compound, space group, case, theory, remark, result
Mg2SnBr6, C2/m, -, PET-OMat-S+D3(BJ) (machine-learned potential), -, formation energy from the elements -1.52 eV per atom
EuTe, Fm-3m, "(001) slab, 12.7 Å thin film", PBEsol, -, mean distance to the closest neighbouring atom 3.153 Å; extent of the slab's atomic coordinates along the surface normal 9.773 Å; smallest interatomic separation 3.116 Å
BiSb3Te6, Cm, "two-dimensional (2D) nanosheet, 2-layer-thick film", PBE+D3(BJ), -, cleavage energy 0.62 J/m²
Pt2Ni3, C2/m, -, PBEsol, -, mean separation ⟨d⟩ between nickel and its 12 closest neighbors 2.594 Å
InCu3O2, R-3m, -, PBE, doubtful, mean density of states in a window of roughly ±0.2 eV centred on EF 0.043 states/eV per atom
Ag3In2Sn, P4/mmm, "Pb_In, 1/8 substitution", r²SCAN, -, mean density of states in a window of roughly ±0.4 eV centred on EF 0.339 states/eV per atom
W2Mo2S7Se, P3m1, "Cl substituting for Se, 1 in 4", PBE+D3(BJ), -, unit cell dimension a 3.160 Å; cell length c 24.36 Å; ⟨d⟩ from the doped site to its 3 NNs 2.498 Å; relative change in volume per atom -0.436 %
1T-TiSe2, -, "two-dimensional (2D) nanosheet, 5-layer-thick film", optB88-vdW, -, mean density of states in a window of roughly ±0.2 eV centred on EF 0.284 states/eV per atom
FeIrAl2, Fm-3m, "Zn substituting for Al, 25% Zn", PBEsol, -, unit cell dimension a 5.860 Å; ⟨d⟩ from the doped site to its 8 NNs 2.542 Å; relative change in volume per atom 0.704 %
MoNiSi, F-43m, "(110) slab, 5.9 Å thin film", PBE, -, mean density of states in a window of roughly ±0.2 eV centred on EF 0.796 states/eV per atom; spin polarisation in the vicinity of the Fermi level 44.68 %; maximum local spin moment 0.611 μB
ordered In0.5Sc0.5N, Cm, "Ge_N (site 2 of 6), 1/18 substitution", PBEsol, "doubtful: the moment doesn't fit the electron count, so bands are partly filled on this k-mesh", M_tot per cell 0.771 μB; maximum local spin moment 0.128 μB
B2 FeCo, Pm-3m, "(110) surface, 12.1 Å film", PET-OMat-S (machine-learned potential), -, surface formation energy 2.31 J/m²
YAlO3, R-3c, "(11-20) slab, 5.3 Å thin film", r²SCAN, -, computed Eg 4.62 eV
GaAl2N3, R3, "Fe_Ga (site 1 of 2), 1/8 substitution", PBE, -, M_tot per cell 5.001 μB; maximum local spin moment 3.744 μB
CrFeO3, R32, "V_Fe (q = 0), cell size N_atoms = 40", PBEsol, -, mean radial displacement of the defect's first coordination shell (positive outward) 0.098 Å; maximum host-atom displacement 0.247 Å
Ti8C5, R-3m, "Hf_Ti (3-fold site), 1/16 substitution", PET-MAD-S 1.6 (machine-learned potential), -, substitution energy 0.28 eV